crystal	space group	functional	remark	net spin moment [μB per atom]
TaBS	P63/mmc, #194	r²SCAN+rVV10	-	0.00
KLaAl2Si2	P-3m1, #164	r2SCAN	-	0.00
CePt5Sb	R-3	PBE	-	0.00
tetragonal tungsten trioxide	P4/ncc, #130	r2SCAN	-	0.00
Na2NiAlO4	P-1	r²SCAN+U	-	0.00
Mg3W2Cl12	P-31m	r²SCAN+rVV10	-	0.35
scotlandite (lead sulfite)	-	HSE06	-	0.00
MnVO3	Pna21, #33	r²SCAN+U	-	0.00
Si	Pm	PBE	-	0.00
NaAgS	Cmcm	HSEsol	-	0.00
NbSeS	R3m, #160	optB86b-vdW	-	0.00
hafnium tetrafluoride	Pnma, #62	r2SCAN	-	0.00
CsBiZrS4	Pmc21	r²SCAN+rVV10	-	0.00
KSnSb	P63mc, #186	HSEsol	-	0.00
potassium tetrafluoroargentate(III)	I4/mcm, #140	HSE06	-	0.00
K2CuAuBr6	P21/c, #14	r²SCAN+rVV10	-	0.00
CsZnAlSe3	C2221, #20	r2SCAN	-	0.00
NaMn2AsSe	P3m1, #156	r2SCAN	-	0.00
Gd2Co5B4	Fmmm, #69	r2SCAN	-	1.24
SiNBr	Pca21, #29	r²SCAN+D4	-	0.00
V2Pt3	Pmm2, #25	r²SCAN+D4	the magnetic order is undecided	0.19
K4CrAgAs3	P21/m, #11	r2SCAN	-	0.00
Ag2MoO4	Fddd	PBE	-	0.00
cadmium thioaluminate	P-42c, #112	r2SCAN	-	0.00
ZrTcP	Pnma	r2SCAN	-	0.00
calcium metagermanate perovskite	Pnma, #62	PBE	-	0.00
SrPt2Al3	P6/mmm, #191	r2SCAN	-	0.00
ThSiCl	P-3m1	optB86b-vdW	-	0.00
Li3Pd4In4	P3m1, #156	r²SCAN+rVV10	-	0.00
B3O4F	Cmc21	r²SCAN+rVV10	-	0.00
LuMgBC2	I-4m2, #119	r2SCAN	-	0.00
manganese dihydride	P41212, #92	r2SCAN	-	0.00